Computed values

According to PBEsol, TiWSeS (P3m1) has a theoretical density of 9.415 g/cm3, a mean distance to the closest neighbouring atom of 2.455 Å, an a-axis lattice constant of 3.239 Å, a c of 6.652 Å and an average distance between W and its 6 nearest neighbours of 2.521 Å.

Experimentally, YTaO4 (phase not stated) has a density of 7.5 g/cm³ (Nb-activated phosphor). At the PBE level, yttrium tantalate (I-4m2) shows a theoretical density of 6.162 g/cm3, a mean distance to the closest neighbouring atom of 2.028 Å, an a-axis lattice constant of 4.017 Å, a c of 11.15 Å and an average distance between Ta and its 6 nearest neighbours of 2.013 Å.

According to r2SCAN, Y2Au2SnGe (P3m1) (superlattice period 2 + 2) has a theoretical density of 9.503 g/cm3, a mean distance to the closest neighbouring atom of 2.813 Å, an a-axis lattice constant of 4.561 Å, a c of 14.80 Å, an average distance between Ge and its 10 nearest neighbours of 3.022 Å and an average distance between Sn and its 10 nearest neighbours of 3.084 Å.

At the PBEsol level, Mg2LiAu (Fm-3m) (superlattice period 1 + 1) shows a theoretical density of 6.081 g/cm3, a mean distance to the closest neighbouring atom of 2.819 Å, an a-axis lattice constant of 6.509 Å, an average distance between Li and its 8 nearest neighbours of 2.819 Å and an average distance between Au and its 8 nearest neighbours of 2.819 Å.

At the PBEsol level, Ge2SiCAs4O2 (P1) (superlattice period 1 + 1) shows a theoretical density of 4.655 g/cm3, a mean distance to the closest neighbouring atom of 1.837 Å, an a-axis lattice constant of 5.891 Å, a b lattice parameter of 5.917 Å, a c of 5.984 Å and a nearest-neighbor distance averaged over Si atoms of 1.652 Å.

According to PBEsol, PrTaTe (P4/nmm) has a theoretical density of 10.65 g/cm3, a mean distance to the closest neighbouring atom of 2.954 Å, an a-axis lattice constant of 4.191 Å, a c of 7.975 Å and an average distance between Ta and its 8 nearest neighbours of 2.934 Å.

At the PBE level, Cd2Pb2SSeTe2 (P1) (superlattice period 2 + 2) shows a theoretical density of 6.836 g/cm3, a mean distance to the closest neighbouring atom of 2.816 Å, an a-axis lattice constant of 4.436 Å, a b lattice parameter of 8.756 Å, a c of 12.58 Å and an average distance between Pb and its 6 nearest neighbours of 3.169 Å.

According to PBEsol, nickel monocarbide (Cmcm) has a theoretical density of 7.375 g/cm3, a mean distance to the closest neighbouring atom of 1.694 Å, an a-axis lattice constant of 3.661 Å, a b lattice parameter of 6.918 Å, a c of 2.514 Å and an average distance between C and its 2 nearest neighbours of 1.473 Å.

According to PBE, AlGaN2 (Pmc2_1) (superlattice period 1 + 1) has a theoretical density of 4.618 g/cm3, a mean distance to the closest neighbouring atom of 1.919 Å, an a-axis lattice constant of 3.175 Å, a b lattice parameter of 5.490 Å, a c of 5.145 Å and an average distance between Ga and its 4 nearest neighbours of 1.971 Å.

At the PBE level, TmFe2SiGe (I4mm) (1 + 1 superlattice) shows a theoretical density of 8.152 g/cm3, a mean distance to the closest neighbouring atom of 2.449 Å, an a-axis lattice constant of 3.932 Å, a c of 10.05 Å, an average distance between Ge and its 5 nearest neighbours of 2.403 Å and an average distance between Si and its 5 nearest neighbours of 2.334 Å.

At the PBEsol level, NiPtAg2Cu4 (P4/mmm) (superlattice period 2 + 2) shows a theoretical density of 11.57 g/cm3, a mean distance to the closest neighbouring atom of 2.552 Å, an a-axis lattice constant of 4.264 Å, a c of 11.42 Å, an average distance between Pt and its 14 nearest neighbours of 2.762 Å and an average distance between Ni and its 14 nearest neighbours of 2.709 Å.

At the LDA level, MgCdZn2O4 (P4/mmm) (superlattice period 1 + 1) shows a theoretical density of 6.686 g/cm3, a mean distance to the closest neighbouring atom of 2.079 Å, an a-axis lattice constant of 3.082 Å, a c of 8.665 Å, an average distance between Mg and its 6 nearest neighbours of 2.127 Å and an average distance between Cd and its 6 nearest neighbours of 2.224 Å.

According to PBEsol, BaLaAl2Si2 (P6mm) (1 + 1 superlattice) has a theoretical density of 4.243 g/cm3, a mean distance to the closest neighbouring atom of 2.789 Å, an a-axis lattice constant of 4.347 Å, a c of 9.239 Å, an average distance between Si and its 3 nearest neighbours of 2.510 Å and an average distance between Al and its 3 nearest neighbours of 2.510 Å.

At the PBEsol level, L10 NiPd (P4/mmm) (superlattice period 1 + 1) shows a theoretical density of 10.88 g/cm3, a mean distance to the closest neighbouring atom of 2.589 Å, an a-axis lattice constant of 2.663 Å, a c of 3.553 Å, an average distance between Ni and its 12 nearest neighbours of 2.614 Å and an average distance between Pd and its 12 nearest neighbours of 2.614 Å.

Experiment gives GaP (F-43m) a density of 4.14 g/cm³ and a = 5.45 Å (zincblende, 300 K). According to PBEsol, zinc-blende gallium(III) phosphide (F-43m) has a theoretical density of 4.165 g/cm3, a mean distance to the closest neighbouring atom of 2.354 Å, an a-axis lattice constant of 5.435 Å and an average distance between Ga and its 4 nearest neighbours of 2.354 Å.

According to r2SCAN, Cd2Sn2SSe2Te (Pmm2) (4 + 4 superlattice) has a theoretical density of 6.299 g/cm3, a mean distance to the closest neighbouring atom of 2.879 Å, an a-axis lattice constant of 4.145 Å, a b lattice parameter of 5.970 Å, a c of 16.62 Å and an average distance between Sn and its 6 nearest neighbours of 2.999 Å.

At the PBE+D3(BJ) level, Zn2PBr (P3m1) shows a theoretical density of 4.294 g/cm3, a mean distance to the closest neighbouring atom of 2.365 Å, an a-axis lattice constant of 3.981 Å, a c of 6.807 Å and an average distance between Br and its 3 nearest neighbours of 2.646 Å.

According to PBEsol, CdZnSeTe (R3m) has a theoretical density of 5.702 g/cm3, a mean distance to the closest neighbouring atom of 2.535 Å, an a-axis lattice constant of 4.296 Å, a c of 21.01 Å and an average distance between Cd and its 4 nearest neighbours of 2.678 Å.

At the PBE level, HfZrCN (P3m1) (superlattice period 3 + 3) shows a theoretical density of 9.879 g/cm3, a mean distance to the closest neighbouring atom of 2.282 Å, an a-axis lattice constant of 3.225 Å, a c of 16.56 Å, an average distance between N and its 6 nearest neighbours of 2.330 Å and an average distance between C and its 6 nearest neighbours of 2.307 Å.

According to PBE, TcNi (P4/mmm) (superlattice period 1 + 1) has a theoretical density of 10.33 g/cm3, a mean distance to the closest neighbouring atom of 2.566 Å, an a-axis lattice constant of 2.566 Å, a c of 3.825 Å, an average distance between Tc and its 12 nearest neighbours of 2.613 Å and an average distance between Ni and its 12 nearest neighbours of 2.613 Å.

According to PBE, W6ReMo (P-4m2) (superlattice period 1 + 1) has a theoretical density of 17.79 g/cm3, a mean distance to the closest neighbouring atom of 2.601 Å, an a-axis lattice constant of 5.056 Å, a c of 5.057 Å, an average distance between Mo and its 14 nearest neighbours of 2.938 Å and an average distance between Re and its 14 nearest neighbours of 2.938 Å.

At the PBE level, InAlN2 (Pmn21) shows a theoretical density of 5.391 g/cm3, a mean distance to the closest neighbouring atom of 1.962 Å, an a-axis lattice constant of 3.323 Å, a b lattice parameter of 5.899 Å, a c of 5.337 Å and an average distance between In and its 4 nearest neighbours of 2.161 Å.

At the PBEsol level, PdRh (P-3m1) (superlattice period 3 + 3) shows a theoretical density of 12.42 g/cm3, a mean distance to the closest neighbouring atom of 2.673 Å, an a-axis lattice constant of 2.704 Å, a c of 13.26 Å, an average distance between Pd and its 12 nearest neighbours of 2.725 Å and an average distance between Rh and its 12 nearest neighbours of 2.686 Å.

According to PBE+D3(BJ), Pt2SeSTe2 (P3m1) (superlattice period 1 + 1) has a theoretical density of 9.990 g/cm3, a mean distance to the closest neighbouring atom of 2.577 Å, an a-axis lattice constant of 3.881 Å, a c of 9.639 Å, an average distance between Se and its 3 nearest neighbours of 2.575 Å and an average distance between S and its 3 nearest neighbours of 2.512 Å.

According to PBEsol, Cd2MgZnTe4 (P222_1) (superlattice period 2 + 2) has a theoretical density of 5.298 g/cm3, a mean distance to the closest neighbouring atom of 2.718 Å, an a-axis lattice constant of 6.385 Å, a b lattice parameter of 12.76 Å, a c of 6.348 Å and an average distance between Zn and its 4 nearest neighbours of 2.645 Å.

According to PBEsol, Hf2PdZn (P4/mmm) has a theoretical density of 12.58 g/cm3, a mean distance to the closest neighbouring atom of 2.830 Å, an a-axis lattice constant of 3.324 Å, a c of 6.315 Å and an average distance between Hf and its 14 nearest neighbours of 3.019 Å.

According to PBE, Ba2SnPbAs2I2 (Pmm2) (superlattice period 1 + 1) has a theoretical density of 4.080 g/cm3, a mean distance to the closest neighbouring atom of 3.040 Å, an a-axis lattice constant of 4.437 Å, a b lattice parameter of 5.461 Å, a c of 16.87 Å and an average distance between Pb and its 2 nearest neighbours of 2.824 Å.

At the PBEsol level, Mn3Fe3SnGe (P3m1) (superlattice period 2 + 2) shows a theoretical density of 8.824 g/cm3, a mean distance to the closest neighbouring atom of 2.470 Å, an a-axis lattice constant of 5.241 Å, a c of 8.287 Å, an average distance between Ge and its 12 nearest neighbours of 2.600 Å and an average distance between Sn and its 12 nearest neighbours of 2.649 Å.

According to PBE, Al4P3As (Amm2) has a theoretical density of 2.663 g/cm3, a mean distance to the closest neighbouring atom of 2.395 Å, an a-axis lattice constant of 3.933 Å, a b lattice parameter of 7.865 Å, a c of 11.12 Å and an average distance between Al and its 4 nearest neighbours of 2.408 Å.

At the PBE level, Sb3AlP4 (Pmm2) shows a theoretical density of 4.727 g/cm3, a mean distance to the closest neighbouring atom of 2.540 Å, an a-axis lattice constant of 3.922 Å, a b lattice parameter of 10.88 Å, a c of 4.249 Å and an average distance between P and its 3 nearest neighbours of 2.590 Å.

At the PBEsol level, TaNbO4F2 (P4/mmm) (superlattice period 1 + 1) shows a theoretical density of 5.159 g/cm3, a mean distance to the closest neighbouring atom of 1.952 Å, an a-axis lattice constant of 5.454 Å, a c of 4.068 Å, an average distance between Ta and its 6 nearest neighbours of 1.966 Å and an average distance between Nb and its 6 nearest neighbours of 1.960 Å.

According to PBEsol, SnGe3Te2Se2 (Cm) (superlattice period 4 + 4) has a theoretical density of 6.192 g/cm3, a mean distance to the closest neighbouring atom of 2.761 Å, an a-axis lattice constant of 7.280 Å, a b lattice parameter of 4.114 Å, a c of 26.94 Å and an interaxial angle β in the conventional cell of 94.52 degrees.